Calculated properties

CrV(010) (space group Cmmm), 10.4 Å thin film
functional: LDA
remark: doubtful: it includes the strain energy of another functional's geometry
specific surface energy: 3.22 J m⁻²